HSE06 hybrid DFT run on interstitial H atom in a stack of amorphous HfO₂ between two W(110) electrodes, with 6.2 excess O atoms per nm², 7.9 Å from the outermost electrode plane at interface 1, in a-HfO₂, 8.8×10¹³ cm⁻² (remark: one site in one model; includes a wider rearrangement of the stack; only one void was searched; not checked against measurements) finished: formation energy at the electrode's Fermi level (against H2 molecules) = -0.66 eV
DFT (PBEsol) run on Al on Ti's site in a stack of amorphous HfO2 between TiN(001) electrodes with 5.2 more O per nm², 0.9 Å from the electrode's outer plane at interface 1, at a site bonded to 5 N + 1 O, 8.6×10¹³ per cm² (remark: one site in one model; the defect moves or rebonds away from this site; includes another atom's leaving its site; includes a wider rearrangement of the stack; not checked against measurements) finished: formation energy at the electrode's Fermi level (against fcc Al and hcp Ti) = 1.07 eV
DFT (PBEsol) run on Y_Zr in a stack of (010)-oriented m-ZrO₂ between (001)-oriented TiN electrodes with an O excess of 5.5 nm⁻², interface 1, 2.9 Å from the electrode's outermost plane, site with 7 O neighbours, 9.2×10¹³ per cm² (remark: one site in one model; not checked against measurements) finished: formation energy at the electrode's Fermi level (against hcp Y and hcp Zr) = -0.17 eV
DFT (PBEsol) run on an N vacancy in a stack of orthorhombic Hf0.5Zr0.5O2 between TiN(111) electrodes with 5.6 more O per nm², 3.5 Å inside the electrode from interface 1, at a site bonded to 6 Ti, 6.3×10¹³ per cm² (remark: one site in one model; not checked against measurements) finished: formation energy at the electrode's Fermi level (against N2 molecules) = 2.80 eV
r2SCAN meta-GGA run on Al on Hf's site in a stack of monoclinic HfO2(001) between TaN(001) electrodes, 8.8 Å from the electrode's outer plane at interface 2, in the monoclinic HfO2, at a site bonded to 7 O, 7.5×10¹³ per cm² (remark: one site in one model; far spins add noise; not checked against measurements) finished: formation energy at the electrode's Fermi level (against fcc Al and hcp Hf) = 1.52 eV
LAK run on oxygen vacancy in a stack of a-HfO₂ between two Ti₃AlC(001) electrodes, N = 7.2×10¹³ cm⁻², a-HfO₂ site coordinated to 3 Hf, 3.6 Å from the electrode's outermost plane at interface 2 (remark: one site in one model; far spins add noise; not checked against measurements) finished: formation energy at the electrode's Fermi level (against O2 molecules) = 6.88 eV, scavenging energy to move this site's O into the electrode (negative if favourable) (between the electrode's inner atoms) = 2.82 eV, scavenging energy to move this site's O into the electrode (negative if favourable) (in a vacancy of C that the electrode already has) = 1.42 eV, energy to move this site's O to the nearer interface (negative if favourable) = 1.43 eV
LAK run on substitutional La_Hf in a Mo(110)/m-HfO₂(010)/Mo(110) stack with 5.6 excess O atoms per nm², site in the monoclinic-phase HfO₂ film with 7 O bonds, 10.6 Å from the electrode's outermost plane at interface 2, 9.4×10¹³ cm⁻² (remark: one site in one model; not checked against measurements) finished: formation energy at the electrode's Fermi level (against double hcp La and hcp Hf) = 1.66 eV